First-principles data

HgCsFCl₂(010) surface (P2₁/m, #11) (9.0 Å thin film) was studied in DFT (LDA) (remark: doubtful: it includes the strain energy of another functional's geometry), where its surface energy equals 0.2 J/m². Nb₂HfSi₂(100) surface (P4/mbm, #127) (13.6 Å thin film) was studied in r²SCAN+SOC, where its surface energy equals 2.8 J/m². Pd₅Ti₂(001) surface (C2/c, #15) (10.6 Å thin film) was studied in MEAM (force field), where its surface energy equals 2.5 J/m². BiInRh(110) surface (F-43m, #216) (20.5 Å thin film) was studied in DFT-PBEsol, where its surface energy equals 0.8 J/m².